Computed values

Task: estimate the DFT (r2SCAN) result for a (100) slab of Zn2InAl2 (about 10 Å thick (on the ordered crystal's own axes), with Sn for the outermost In) (remark: doubtful).
Answer: density of states within about 0.2 eV of the Fermi energy 0.405 states/eV per atom

Task: estimate the HSEsol result for the (110) surface of CaZr4Zn5 (P4/mmm) (9.5 Å film) (remark: doubtful: it includes the strain energy of another functional's geometry).
Answer: surface energy 1.6 J/m2

Task: estimate the DFT (r2SCAN) result for B5P2AsSb2 (C2).
Answer: a 10.86 Å, length of lattice vector b 4.866 Å, lattice constant c 7.677 Å, density 5.023 g cm⁻³, mean nearest-neighbor separation 2.036 Å and conventional unit-cell parameter β 134.9 degrees

Task: estimate the optPBE-vdW result for the (110) surface of Y2AgSe (Cmcm) (11.7 Å film).
Answer: work function 3.1 eV